Task: estimate the r2SCAN meta-GGA result for EuYBiAuO6 (P1, No. 1).
Answer: bulk elastic modulus 121 GPa

Q: What does r2SCAN meta-GGA give for FeScAlVN4 (P4mm)?
A: The mean atomic volume is 9.5 Å^3/atom.

Task: estimate the r2SCAN+rVV10 result for CuMnVSe4 (Imma, No. 74).
Answer: mean atomic volume 19.9 Å^3/atom

Task: estimate the r2SCAN meta-GGA result for Rh3B2 (C2/m) (no spin).
Answer: ρ 10.18 g/cc, crystal binding energy relative to isolated atoms 6.01 eV per atom and electronic density of states at the Fermi level N(EF) 0.52 per eV per atom

Q: What does r2SCAN meta-GGA give for Be2AlGe2N5 (C2221, No. 20)?
A: The net magnetization is 0.00 μB per atom.

Task: estimate the r2SCAN+rVV10 result for CuInO(AsO4) (Pnnm, No. 58).
Answer: ρ 4.97 g/cc, energy relative to competing phases 94 meV atom⁻¹ and crystal binding energy relative to isolated atoms 4.37 eV per atom

Task: estimate the r2SCAN meta-GGA result for Al8TaNb7O32 (P2, No. 3).
Answer: ρ 5.38 g/cc and crystal binding energy relative to isolated atoms 6.69 eV per atom

Q: What does r2SCAN meta-GGA give for Tl4O2(CO2) (P-3m1, No. 164)?
A: The net magnetization is 0.00 μB per atom.

Task: estimate the HSE06 hybrid DFT result for Cu2ZnO2 (P212121, No. 19).
Answer: computed smallest direct band-gap energy Eg,dir 2.15 eV

Q: What does HSE06 hybrid DFT give for As2Te3 (Ia-3, No. 206)?
A: The computed smallest direct band-gap energy Eg,dir is 1.19 eV.
Experimentally, As2Te3 (C2/m) has a band gap of 1.0 eV (298 K).

Task: estimate the HSE06 hybrid DFT result for Cu2VO5 (P-1, No. 2).
Answer: mean atomic volume 11.2 Å^3/atom

Q: What does r2SCAN meta-GGA give for Mn5SiO12 (Cmmm)?
A: The bulk elastic modulus is 265 GPa.